DFT results

intermetallic Ni2Ga2Al in P-3m1, trigonal, biaxially strained by +0.5% in the (0001) plane by SOGGA => computed band gap 0.00 eV
SrRuTeO6 in P312, trigonal, under uniaxial strain of -2.4% in the [0001] direction, other dimensions fixed by BEEF-vdW => computed band gap 0.00 eV
lead tin telluride PbSnTe2 in R3m, rhombohedral, ε_[1-100] = -2.4%, uniaxial by DFT-r2SCAN => computed band gap 0.42 eV
lanthanum aluminum silicide LaAlSi in I4_1md, tetragonal by vdW-DF2 => computed band gap 0.00 eV
indium gallium aluminum phosphide In2Ga3AlP6 in P-4m2, tetragonal by DD-RSH-CAM => computed band gap 2.13 eV
CuAl3P2Se2 in P-4m2, tetragonal by DFT-PBEsol => computed band gap 0.88 eV
francium potassium lanthanum iodide Fr2KLaI6 in Fm-3m, cubic by PBE0 => computed band gap 5.12 eV
potassium thallium oxide KTlO2 in R-3m, rhombohedral by SCAN+rVV10 => computed band gap 1.23 eV
tetragonal PbTiO3 in P4mm, tetragonal, under +1.5% shear between [110] and [001] by GLLB-SC => computed band gap 3.40 eV
Cu2Si2S3O3 in Pmm2 by r2SCAN+SOC => computed band gap 0.00 eV
intermetallic RuAl4 in P-6m2, hexagonal, fixed AgAl4 cell by DFT-HSE06 => computed band gap 0.00 eV
Sn2PdTeS4Se in P1, triclinic by HSE06+D3(BJ) => computed band gap 1.06 eV